Simulation summary

DFT (PBEsol) gives Zn/Si co-substituted GaN in the layered hexagonal phase, kept flat, with cation-site fractions of 4.17% and 4.17%, respectively (fully relaxed, single Ga₄₄Zn₂Si₂N₄₈ SQS) (remark: not checked against measurements) an energy relative to the wurtzite phase of 460.6 meV per formula unit.

r2SCAN+rVV10 gives Zn/Zr co-substituted AlN in the layered hexagonal phase, kept flat, with cation-site fractions of 4.17% and 4.17%, respectively (fully relaxed, single Al₄₄Zn₂Zr₂N₄₈ SQS) (remark: not checked against measurements) an energy relative to the wurtzite phase of 205.0 meV per formula unit.

DFT (PBEsol) gives zinc and zirconium co-doped zinc blende AlN, 16.7 at.% Zn and 16.7 at.% Zr on the cation sublattice (fully relaxed, single Al₃₂Zn₈Zr₈N₄₈ SQS) (remark: not checked against measurements) an energy relative to the wurtzite phase of 33.5 meV per formula unit.

DFT (PBEsol) gives zincblende GaN containing substitutional Be (4.17 at.%, cation basis) and O (4.17 at.%, anion basis) (fully relaxed, single Ga₄₆Be₂N₄₆O₂ SQS) (remark: not checked against measurements) an energy relative to the wurtzite phase of 11.9 meV per formula unit.

DFT (PBEsol) gives zinc blende AlN with Sc on 33.3% of the cation sites (stress-free, one quasi-random Al32Sc16N48 cell) (remark: not checked against measurements) an energy relative to the wurtzite phase of 52.6 meV per formula unit.

r2SCAN+rVV10 gives zinc blende Ga₀.₇₅Sc₀.₂₅N doped with 2.08% B on the cation sites (fully relaxed, single Ga₃₅Sc₁₂BN₄₈ SQS) (remark: not checked against measurements) an energy relative to the wurtzite phase of 48.7 meV per formula unit.

DFT (r2SCAN) gives hafnium-doped zinc blende Al₀.₆₇Sc₀.₃₃N, 6.25% of cation sites, with vacancy compensation on 2.08% of cation sites (fully relaxed, single Al₂₈Sc₁₆Hf₃N₄₈ SQS) (remark: not checked against measurements) an energy relative to the wurtzite phase of 140.4 meV per formula unit.

HSE06 on r2SCAN+rVV10 geometries gives zinc blende AlN with Mg on 12.5% of the cation sites and Si on 12.5% of the cation sites (stress-free, one quasi-random Al36Mg6Si6N48 cell) (remark: not checked against measurements) an energy relative to the wurtzite phase of 11.9 meV per formula unit.

DFT (PBEsol) predicts that Ca+Ti co-substituted rocksalt AlN (cation-site fractions: 4.17% Ca, 4.17% Ti) (fully relaxed, single Al₄₄Ca₂Ti₂N₄₈ SQS) (remark: the same calculation in r2SCAN+rVV10 missed its lab check) has an energy relative to the wurtzite phase of 194.7 meV per formula unit.

HSE06 on r2SCAN+rVV10 geometries gives GaN in the NaCl (B1) structure containing 12.5% scandium on the metal sites (fully relaxed, single Ga₄₂Sc₆N₄₈ SQS) (remark: the same calculation in r2SCAN+rVV10 missed its lab check) an energy relative to the wurtzite phase of 730.7 meV per formula unit.

r2SCAN+rVV10 gives beryllium and hafnium co-doped zinc blende AlN, 4.17 at.% Be and 4.17 at.% Hf on the cation sublattice (fully relaxed, single Al₄₄Be₂Hf₂N₄₈ SQS) (remark: not checked against measurements) an energy relative to the wurtzite phase of 62.0 meV per formula unit.

DFT (r2SCAN) gives Zn+Hf co-substituted rocksalt GaN (cation-site fractions: 8.33% Zn, 8.33% Hf) (fully relaxed, single Ga₄₀Zn₄Hf₄N₄₈ SQS) (remark: the same calculation in r2SCAN+rVV10 missed its lab check) an energy relative to the wurtzite phase of 745.6 meV per formula unit.

r2SCAN+rVV10 predicts that calcium and niobium co-doped zinc blende GaN, 4.17 at.% Ca and 2.08 at.% Nb on the cation sublattice (fully relaxed, single Ga₄₅Ca₂NbN₄₈ SQS) (remark: not checked against measurements) has an energy relative to the wurtzite phase of 31.1 meV per formula unit.

DFT (r2SCAN) predicts that rock salt Al0.67Sc0.33N with B on 2.08% of the cation sites (stress-free, one quasi-random Al31Sc16BN48 cell) (remark: the same calculation in r2SCAN+rVV10 missed its lab check) has an energy relative to the wurtzite phase of 155.2 meV per formula unit.

r2SCAN+rVV10 predicts that zinc blende GaN with Sc on 45.8% of the cation sites (stress-free, one quasi-random Ga26Sc22N48 cell) (remark: not checked against measurements) has an energy relative to the wurtzite phase of 82.0 meV per formula unit.

DFT (PBEsol) gives rock salt AlN with Cr on 33.3% of the cation sites (stress-free, one quasi-random Al32Cr16N48 cell) (remark: the same calculation in r2SCAN+rVV10 missed its lab check; a structure has almost no gap, so the k-mesh may be too coarse; a structure wasn't relaxed in its final electronic state; an electronic state is unsure; sensitive to the k-mesh or electronic state) an energy relative to the wurtzite phase of -177.5 meV per formula unit.

DFT (r2SCAN) gives rock salt Al0.67Sc0.33N with Gd on 4.17% of the cation sites (stress-free, one quasi-random Al30Sc16Gd2N48 cell) (remark: the same calculation in r2SCAN+rVV10 missed its lab check) an energy relative to the wurtzite phase of 200.4 meV per formula unit.

DFT (r2SCAN) gives zinc blende GaN doped with 50% Sc on the cation sites (fully relaxed, single Ga₂₄Sc₂₄N₄₈ SQS) (remark: not checked against measurements) an energy relative to the wurtzite phase of 103.7 meV per formula unit.

r2SCAN+rVV10 predicts that Mg+Hf co-substituted rocksalt AlN (cation-site fractions: 12.5% Mg, 12.5% Hf) (fully relaxed, single Al₃₆Mg₆Hf₆N₄₈ SQS) (remark: this method missed its lab check) has an energy relative to the wurtzite phase of 153.7 meV per formula unit.

HSE06 on r2SCAN+rVV10 geometries predicts that rock salt AlN with Y on 33.3% of the cation sites (stress-free, one quasi-random Al32Y16N48 cell) (remark: the same calculation in r2SCAN+rVV10 missed its lab check) has an energy relative to the wurtzite phase of 292.3 meV per formula unit.

r2SCAN+rVV10 predicts that h-BN-like bulk GaN (layers kept flat) with 12.5% of the cations replaced by Be and 4.17% of the N atoms removed for charge compensation (fully relaxed, single Ga₄₂Be₆N₄₆ SQS) (remark: not checked against measurements) has an energy relative to the wurtzite phase of 448.1 meV per formula unit.

HSE06 on r2SCAN+rVV10 geometries predicts that GaN in the NaCl (B1) structure containing 8.33% lutetium on the metal sites (fully relaxed, single Ga₄₄Lu₄N₄₈ SQS) (remark: the same calculation in r2SCAN+rVV10 missed its lab check) has an energy relative to the wurtzite phase of 813.2 meV per formula unit.

HSE06 on r2SCAN+rVV10 geometries predicts that Ca/Ge co-substituted GaN in the layered hexagonal phase, kept flat, with cation-site fractions of 16.7% and 16.7%, respectively (fully relaxed, single Ga₃₂Ca₈Ge₈N₄₈ SQS) (remark: not checked against measurements) has an energy relative to the wurtzite phase of 405.5 meV per formula unit.

r2SCAN+rVV10 predicts that zinc blende Al0.67Sc0.33N with Si on 6.25% of the cation sites and compensating vacancies on 2.08% of the cation sites (stress-free, one quasi-random Al28Sc16Si3N48 cell) (remark: not checked against measurements) has an energy relative to the wurtzite phase of 101.4 meV per formula unit.

DFT (PBEsol) gives layered hexagonal (held flat) GaN with compensating vacancies on 2.08% of the cation sites and compensating vacancies on 2.08% of the N sites (supercell of Ga₄₇N₄₇, σij = 0 for all components) (remark: not checked against measurements) an energy relative to the wurtzite phase of 398.7 meV per formula unit.

r2SCAN+rVV10 predicts that GaN in the NaCl (B1) structure containing 25% dysprosium on the metal sites (fully relaxed, single Ga₃₆Dy₁₂N₄₈ SQS) (remark: this method missed its lab check) has an energy relative to the wurtzite phase of 536.8 meV per formula unit.

DFT-LDA predicts that rock-salt AlN with 18.8% Ge substitution and 6.25% compensating cation vacancies (both per cation site) (fully relaxed, single Al₃₆Ge₉N₄₈ SQS) (remark: the same calculation in r2SCAN+rVV10 missed its lab check) has an energy relative to the wurtzite phase of 258.6 meV per formula unit.

DFT (r2SCAN) gives rock salt GaN with Zn on 33.3% of the cation sites and Nb on 16.7% of the cation sites (stress-free, one quasi-random Ga24Zn16Nb8N48 cell) (remark: the same calculation in r2SCAN+rVV10 missed its lab check) an energy relative to the wurtzite phase of 532.6 meV per formula unit.

r2SCAN+rVV10 predicts that AlN in the NaCl (B1) structure containing 83.3% gallium on the metal sites (fully relaxed, single Ga₄₀Al₈N₄₈ SQS) (remark: this method missed its lab check) has an energy relative to the wurtzite phase of 816.7 meV per formula unit.

r2SCAN+rVV10 predicts that Sc-doped layered hexagonal AlN (33.3% of cation sites, layers held flat) (fully relaxed, single Al₃₂Sc₁₆N₄₈ SQS) (remark: not checked against measurements) has an energy relative to the wurtzite phase of 75.6 meV per formula unit.

DFT (r2SCAN) predicts that Mg/O co-doped GaN (2.08% Mg on metal sites, 2.08% O on anion sites) constrained to the flat-layered hexagonal geometry (fully relaxed, single Ga₄₇MgN₄₇O SQS) (remark: not checked against measurements) has an energy relative to the wurtzite phase of 473.6 meV per formula unit.

HSE06 on r2SCAN+rVV10 geometries predicts that zinc blende Al0.75Sc0.25N with Zn on 8.33% of the cation sites and Si on 8.33% of the cation sites (stress-free, one quasi-random Al28Sc12Si4Zn4N48 cell) (remark: not checked against measurements) has an energy relative to the wurtzite phase of 101.1 meV per formula unit.